cyclo[CH₂CH₂CH₂CH₂CH]* on Si-terminated PtSi(011) (lattice axes b < a < c) was studied in rev-vdW-DF2, where its minimum bond length from adsorbed-species carbon to surface silicon equals 1.91 Å and its longest C–C bond in the adsorbed species equals 1.55 Å.
The F-H pair (F_O–Hᵢ) in ordered Hf₀.₅Zr₀.₅O₂ (Pc, No. 7) (polar orthorhombic phase, Hf and Zr in alternate (001) planes, charge -1, spin 1/2, on the O site with 1 Hf and 2 Zr at a mean 2.11 Å, about C1 symmetry, nucleus: O with 2 Hf at 2.04 to 2.08 Å, 1 Zr at 2.17 Å and 1 H at 2.32 Å, 3.38 Å from the atom with the most spin) was studied in r2SCAN on HSE06 geometries (remark: this charge is never the stable one), where its e²qQ/h for ¹⁷O equals 1.81 MHz and its spin density integrated over the atom's Voronoi cell equals 0.049 electrons.